Computed values

With LDA, we obtain for CaNi4O8 (R-3m) a density of electronic states g(E) within roughly 0.4 eV on either side of the Fermi level of 0.542 states/eV per atom, a near-E_F spin polarization of 25.33 % and a highest spin magnetic moment among all atomic sites of 1.246 μB.
Calculations on ZrNb2Mo (Cmmm, no. 65) with r2SCAN yield a density of electronic states g(E) within roughly 0.4 eV on either side of the Fermi level of 1.119 states/eV per atom and a highest Gamma-point phonon wavenumber of the calculated cell of 231.2 cm^-1.